With r2SCAN+rVV10, we obtain for NaAsTe2 in Pc a D_calc of 4.86 g/cm3 and an atomisation energy per atom of 2.71 eV per atom. With DFT-r2SCAN, we obtain for NaAuH3 in C2/m a calculated Kane energy parameter of the lowest vertical band-to-band transition of 7.69 eV. With DFT-r2SCAN, we obtain for AgO in P42/mmc a magnetization M of 0.00 Bohr magnetons per atom. With DFT-r2SCAN, we obtain for RhVO4 in Cc a formation enthalpy of -1.84 eV per atom. With r2SCAN with independent particles and HSE06's gap, at long wavelengths, we obtain for Ge2SiC3 in Cmc21 (gap: HSE06, wavelength: 589, thickness: 500) an independent-particle refractive index in the long-wavelength limit of 2.62 and a static birefringence Δn (IPA) of 0.041. With r2SCAN+rVV10, we obtain for SrHfS3 in Pnma a D_calc of 5.37 g/cm3, an energy relative to the most stable decomposition products of -42 meV/atom and an atomisation energy per atom of 5.69 eV per atom. With DFT-HSE06, we obtain for RbBaScBr6 in P21 a calculated smallest direct band-gap energy Eg,dir of 4.67 eV. Calculations on Cs2K8U5O20 in I4/m with r2SCAN+rVV10 yield an ε(0) of 11.8. With DFT-r2SCAN, we obtain for BaAg2Pb in Pmmn a magnetization M of 0.00 Bohr magnetons per atom. Calculations on Al(SO4)(OH) in C2/c with r2SCAN+rVV10 yield a V/N of 9.5 Å³/atom. Calculations on Ta2Pt3S8 in Pbam with DFT-r2SCAN yield a calculated Kane energy parameter of the lowest vertical band-to-band transition of 0.00 eV. Calculations on Hf2TcIr in Fm-3m with DFT-PBEsol yield a room-temperature resistivity of 6.8 μΩ-cm.